tetragonal RbKP6 (rubidium potassium phosphide) (space group I422, #97) | evGW0@r²SCAN | theoretical electronic band gap 2.31 eV
Mn3NP (space group Cmcm), spins ferromagnetic | HSE12 | theoretical electronic band gap 0.00 eV
trigonal Mg3SeTe2 (space group P-3m1, #164) | DFT (LDA) | theoretical min. direct gap 1.397 eV
orthorhombic LaYAl2O6 (lanthanum yttrium aluminum oxide) (space group Imm2, #44) | DFT-PBEsol (remark: doubtful) | reciprocal of the direction-averaged inverse hole effective mass 1.025 m₀
trigonal Ni-Ag-Cu-In compound NiAgCu2In2 (space group P3m1, #156) | HSEsol | density of states N(E) averaged over approximately EF ± 0.2 eV 0.237 states/eV per atom
tetragonal Nb2ZrGeO8 (space group I-42m, #121) | DFT-PBEsol | theoretical electronic band gap 0.00 eV
AlB2 (space group P6/mmm), +1% uniaxial strain along [1-100] | MS1 | theoretical electronic band gap 0.00 eV
cubic Ti6Ga2O (titanium gallium oxide) (space group Fm-3m, #225) | DFT-PBEsol | polycrystalline longitudinal elastic wave velocity vl 6.314 km s⁻¹ | speed of sound (shear waves, polycrystal) 3.211 km s⁻¹ | Debye characteristic temperature from elastic data 440.5 K
Pb8S5Se3 (space group C2/m), C2/m order with 46% unlike pairs | DFT (LDA) (remark: doubtful: it includes the strain energy of another functional's geometry) | E_rel (reference: Cm ordering, 42% unlike pairs) -1.013 meV atom⁻¹
orthorhombic K2Ga2O2TeS (space group Pmm2, #25) | r²SCAN+rVV10 | density of states N(E) averaged over approximately EF ± 0.2 eV 0.155 states/eV per atom
tetragonal CaIn2Te4 (calcium indium telluride) (space group I422, #97) | DFT-PBEsol | C33 73.79 GPa | C44 17.05 GPa | Hill-averaged Poisson ratio 0.306
orthorhombic Ti-Rh compound TiRh5 (space group Cmmm, #65) | WC | density of states N(E) averaged over approximately EF ± 0.2 eV 1.083 states/eV per atom
LaCuGa (space group P63/mmc) | DFT-PBEsol | D_calc 7.089 g/cm³ | mean nearest-neighbor separation 2.754 angstrom | lattice parameter a 4.408 angstrom | c-axis length 7.577 angstrom | ⟨d⟩ from the Cu site to its 3 NNs 2.545 angstrom
CuInSTe (space group R3m) | rSCAN | ΔHf -0.40 eV per atom
V5W2Cr (space group I4/mmm), at 3 GPa | DFT-PBEsol | density of states N(E) averaged over approximately EF ± 0.2 eV 1.081 states/eV per atom
tetragonal Zr-Ir-Ga compound ZrIr3Ga2 (space group P4/mmm, #123), at p = 5 GPa | DFT-HSE06 | bulk modulus 264 GPa
Zr8Zn2GaPd (space group P422) | DFT-r2SCAN | D_calc 7.123 g/cm³ | mean nearest-neighbor separation 2.782 angstrom | lattice parameter a 6.840 angstrom | c-axis length 5.165 angstrom | ⟨d⟩ from the Zn site to its 10 NNs 2.833 angstrom
trigonal Ru-Cu-Al compound RuCu2Al3 (space group P-3m1, #164) | SevenNet-l3i5 (machine-learned potential) (remark: without LO-TO splitting) | maximum zone-center phonon frequency (no LO-TO splitting) 297 cm^-1
cubic LaP2 (lanthanum phosphide) (space group Fm-3m, #225) | HSEsol | lowest zone-center optical phonon frequency (negative if imaginary) 194.1 cm^-1
cubic V3PdN (vanadium palladium nitride) (space group Pm-3m, #221) | DFT-PBEsol | atomic volume 11.8 A^3/atom
tetragonal K2SnBr6 (potassium tin bromide) (space group I4/m, #87) | DFT-HSE06 | ΔHf -1.34 eV per atom; vs expt.: K2SnBr6 (phase not stated): formation enthalpy -1218 kJ/mol (298 K)
orthorhombic Pb4S3Se (space group Pmm2, #25) | r²SCAN+rVV10 | reciprocal of the direction-averaged inverse hole effective mass 0.274 m₀
cubic Sr-Zn compound SrZn5 (space group F-43m, #216) | PET-OMat-S (machine-learned potential) (remark: doubtful: the cell is unstable against strain in DFT) | C11 16.23 GPa | C12 52.46 GPa | C44 -9.02 GPa
tetragonal Sc-Cu-Ga compound Sc2Cu2Ga (space group P4/mbm, #127) | PET-OMat-S (machine-learned potential) | atomic volume 17.1 A^3/atom